DFT results

a single Mo adatom on one layer of pseudomorphic Ru on Ir(111) by r2SCAN+rVV10 (remark: the program warned about an electronic state; the added element's arrangement is assumed) → adatom–Ru bond length (shortest) at the most stable site 2.33 Å, adsorption height at the most stable site, measured from the clean surface's topmost atom 1.68 Å, net atomic charge from Bader analysis at the most stable site 0.53 e, abs(ms) of the adatom from Hirshfeld partitioning, lowest-energy adsorption site 0.00 μ_B, energy cost of moving from the fcc to the hcp hollow -0.463 eV